PBE0-D4//rev-vdW-DF2 predicts that the solid phase of W(C₆H₆)(CO)₃ (molecular crystal, SG P21/m, 2 f.u./primitive cell) (remark: the same calculation in rev-vdW-DF2 missed its lab check on differences between like compounds; melting and decomposition are ignored; this method overstates metal-organics' vapor pressures, on average over tenfold; a very soft mode may overstate the entropy and pressure) has a log10 of the 25 °C saturation vapor pressure in Pa of -2.8, a log10 of the 100 °C saturation vapor pressure in Pa of 0.8, a log10 of the 150 °C saturation vapor pressure in Pa of 2.5, a log10 of the 200 °C saturation vapor pressure in Pa of 3.8 and an equilibrium sublimation temperature at p = 1 Torr of 411 K.
PBE0-D4//rev-vdW-DF2 gives solid W(C5H5)(CF3)(CO)3 (CF3 has SMILES F[C-](F)F) (molecular crystal, space group P1, 1 formula unit per primitive cell, hypothetical packing copied from the Mo analogue) (remark: the same calculation in rev-vdW-DF2 missed its lab check on differences between like compounds; melting and decomposition are ignored; this method overstates metal-organics' vapor pressures, on average over tenfold) a log10 of the 25 °C saturation vapor pressure in Pa of 0.3, a log10 of the 50 °C saturation vapor pressure in Pa of 1.5, a log10 of the 100 °C saturation vapor pressure in Pa of 3.3, a log10 of the 150 °C saturation vapor pressure in Pa of 4.8 and an equilibrium sublimation temperature at p = 1 Torr of 339 K.
PBE0-D4//rev-vdW-DF2 gives solid Zn2(C8H18NO)2(Et)2 (C8H18NO has SMILES CC(CN(C)C)C(C)(C)[O-]) (molecular crystal, SG P21/c, 2 f.u./primitive cell) (remark: the same calculation in rev-vdW-DF2 missed its lab check on differences between like compounds; melting and decomposition are ignored; this method overstates metal-organics' vapor pressures, on average over tenfold) a log10 of the 25 °C saturation vapor pressure in Pa of -1.0, a log10 of the 125 °C saturation vapor pressure in Pa of 3.8, a log10 of the 175 °C saturation vapor pressure in Pa of 5.3, a log10 of the 225 °C saturation vapor pressure in Pa of 6.6 and an equilibrium sublimation temperature at p = 1 Torr of 357 K.
PBE0-D4//rev-vdW-DF2 predicts that solid Ga2(dmae)2Cl4 (molecular crystal, SG P21/c, 2 f.u./primitive cell) (remark: the same calculation in rev-vdW-DF2 missed its lab check on differences between like compounds; melting and decomposition are ignored; this method overstates metal-organics' vapor pressures, on average over tenfold) has a log10 of the 25 °C saturation vapor pressure in Pa of -7.0, a log10 of the 175 °C saturation vapor pressure in Pa of 0.8, a log10 of the 225 °C saturation vapor pressure in Pa of 2.4, a log10 of the 275 °C saturation vapor pressure in Pa of 3.6 and an equilibrium sublimation temperature at p = 1 Torr of 489 K.
rev-vdW-DF2 gives solid C3H6Cl6Si3 (SMILES Cl[Si]1(Cl)C[Si](Cl)(Cl)C[Si](Cl)(Cl)C1) (molecular crystal, SG P-1, 2 f.u./primitive cell) (remark: this method missed its lab check on differences between like compounds; melting and decomposition are ignored; this functional's sublimation energies depend on the pseudopotentials) a log10 of the 25 °C saturation vapor pressure in Pa of -2.3, a log10 of the 75 °C saturation vapor pressure in Pa of 0.3, a log10 of the 125 °C saturation vapor pressure in Pa of 2.2, a log10 of the 175 °C saturation vapor pressure in Pa of 3.7 and an equilibrium sublimation temperature at p = 1 Torr of 396 K.
rev-vdW-DF2 predicts that solid Rh(acac)3 (molecular crystal, space group P21/c, 4 formula units per primitive cell, hypothetical packing copied from the Cr analogue) (remark: this method missed its lab check on differences between like compounds; melting and decomposition are ignored; this method overstates metal-organics' vapor pressures, on average over tenfold; this functional's sublimation energies depend on the pseudopotentials) has a log10 of the 25 °C saturation vapor pressure in Pa of -5.4, a log10 of the 100 °C saturation vapor pressure in Pa of -0.5, a log10 of the 150 °C saturation vapor pressure in Pa of 1.8, a log10 of the 200 °C saturation vapor pressure in Pa of 3.5 and an equilibrium sublimation temperature at p = 1 Torr of 432 K.
rev-vdW-DF2 gives solid Hf(C5H5)2Cl2 (molecular crystal, space group P-1, 4 formula units per primitive cell, hypothetical packing copied from the Zr analogue) (remark: this method missed its lab check on differences between like compounds; melting and decomposition are ignored; this method overstates metal-organics' vapor pressures, on average over tenfold; this functional's sublimation energies depend on the pseudopotentials) a log10 of the 25 °C saturation vapor pressure in Pa of -3.3, a log10 of the 100 °C saturation vapor pressure in Pa of 0.5, a log10 of the 150 °C saturation vapor pressure in Pa of 2.2, a log10 of the 200 °C saturation vapor pressure in Pa of 3.6 and an equilibrium sublimation temperature at p = 1 Torr of 420 K.
rev-vdW-DF2 gives solid La2(C4H14NSi2)6 (C4H14NSi2 has SMILES C[SiH](C)[N-][SiH](C)C) (molecular crystal, SG P-1, 2 f.u./primitive cell) (remark: this method missed its lab check on differences between like compounds; melting and decomposition are ignored; this method overstates metal-organics' vapor pressures, on average over tenfold; this functional's sublimation energies depend on the pseudopotentials) a log10 of the 25 °C saturation vapor pressure in Pa of -7.3, a log10 of the 125 °C saturation vapor pressure in Pa of 0.2, a log10 of the 175 °C saturation vapor pressure in Pa of 2.7, a log10 of the 225 °C saturation vapor pressure in Pa of 4.6 and an equilibrium sublimation temperature at p = 1 Torr of 436 K.
PBE0-D4//rev-vdW-DF2 predicts that solid C6H18Ge2S (SMILES [CH3][Ge]([CH3])([CH3])[S][Ge]([CH3])([CH3])[CH3]) (molecular crystal, space group C2/c, 2 formula units per primitive cell, hypothetical packing copied from the Si analogue) (remark: the same calculation in rev-vdW-DF2 missed its lab check on differences between like compounds; melting and decomposition are ignored) has a log10 of the -25 °C saturation vapor pressure in Pa of 0.4, a log10 of the 25 °C saturation vapor pressure in Pa of 3.0, a log10 of the 75 °C saturation vapor pressure in Pa of 4.8 and an equilibrium sublimation temperature at p = 1 Torr of 279 K.
PBE0-D4//rev-vdW-DF2 gives solid In(CH2tBu)(acac)(Me) (CH2tBu has SMILES CC(C)(C)[CH2-]) (molecular crystal, SG P21/c, 4 f.u./primitive cell) (remark: the same calculation in rev-vdW-DF2 missed its lab check on differences between like compounds; melting and decomposition are ignored; this method overstates metal-organics' vapor pressures, on average over tenfold) a log10 of the 25 °C saturation vapor pressure in Pa of 1.8, a log10 of the 75 °C saturation vapor pressure in Pa of 4.1, a log10 of the 125 °C saturation vapor pressure in Pa of 5.8 and an equilibrium sublimation temperature at p = 1 Torr of 304 K.
r²SCAN-D4//rev-vdW-DF2 predicts that solid Al(C7H13N2)(Me)2 (C7H13N2 has SMILES CN=C(C)C=C(C)[N-]C) (molecular crystal, space group Pmmn, 2 formula units per primitive cell) (remark: the same calculation in rev-vdW-DF2 missed its lab check on differences between like compounds; melting and decomposition are ignored; this method overstates metal-organics' vapor pressures, on average over tenfold) has a log10 of the 25 °C saturation vapor pressure in Pa of -0.2, a log10 of the 50 °C saturation vapor pressure in Pa of 1.1, a log10 of the 100 °C saturation vapor pressure in Pa of 3.1, a log10 of the 150 °C saturation vapor pressure in Pa of 4.6 and an equilibrium sublimation temperature at p = 1 Torr of 348 K.
PBE0-D4//rev-vdW-DF2 gives solid Zn(hmds)2 (molecular crystal, SG P21/c, 4 f.u./primitive cell) (remark: the same calculation in rev-vdW-DF2 missed its lab check on differences between like compounds; melting and decomposition are ignored; this method overstates metal-organics' vapor pressures, on average over tenfold; a very soft mode may overstate the entropy and pressure) a log10 of the 25 °C saturation vapor pressure in Pa of 1.5, a log10 of the 75 °C saturation vapor pressure in Pa of 3.9, a log10 of the 125 °C saturation vapor pressure in Pa of 5.8 and an equilibrium sublimation temperature at p = 1 Torr of 310 K.